Calculated properties

We ran HSE06 on nickel incorporated on the yttrium sublattice in bixbyite Y2O3 (lowest-energy structure taken separately for each charge) (remark: not checked against measurements) and found that its relaxation volume in charge state -1 with the Fermi level at the valence band maximum is -6.7 Å^3 and its V_rel (q = -1, E_F = CBM) is -11.4 Å^3.